Simulation summary

Within HSE06 hybrid DFT, a neutral Co-on-Cr antisite in InCr4CoSe8 in F-43m (28-atom cell) is found to have a density of electronic states g(E) within roughly 0.4 eV on either side of the Fermi level of 0.098 states/eV per atom, a spin polarisation of the electronic states near the Fermi level of 91.86 %, a net μ_spin per cell of 16.98 Bohr magnetons and a highest spin magnetic moment among all atomic sites of 3.133 Bohr magnetons.

monoclinic Y3Co7Si2 in #12 was studied in r²SCAN+rVV10, where its density of electronic states g(E) within roughly 0.4 eV on either side of the Fermi level equals 0.697 states/eV per atom, its spin polarisation of the electronic states near the Fermi level equals -30.39 % and its highest spin magnetic moment among all atomic sites equals 1.769 Bohr magnetons.